Be2Zn3S5 (R3m)
functional: hybrid DFT (HSE06)
calculated minimum vertical band gap: 3.954 eV

AlZnPd₂Sr (I4̄m2)
functional: DFT (r2SCAN)
density of electronic states g(E) within roughly 0.2 eV on either side of the Fermi level: 0.409 states/eV per atom
G_VRH: 22.34 GPa
E_Hill: 61.20 GPa
C11: 109.6 GPa
C12: 47.24 GPa
C13: 72.92 GPa

Cd₃Sn₂SeTe₄ (Cm)
functional: DFT (r2SCAN)
mean first-shell distance ⟨R⟩ for the Sn site: 3.143 Å

WO2Br2 (P4/mmm)
functional: hybrid DFT (HSE06)
calculated minimum vertical band gap: 1.000 eV

InAl3PAs3 (Pmm2), -1.6% uniaxial strain along [001]
functional: GFN1-xTB (tight binding)
E_strain: 0.632 meV per atom
axial stress under uniaxial loading (tensile positive): -0.525 GPa

zinc metastannate (R32)
functional: DFT (r2SCAN)
CBM effective mass: 0.22 m_e

InBPAs (Pmn2₁)
functional: DFT-PBEsol
min. optical phonon freq. at Γ (imag. as negative): 49.92 1/cm

Al₃Co₄ (I4/mmm)
functional: DFT (r2SCAN)
magnetization M: 0.82 μ_B/atom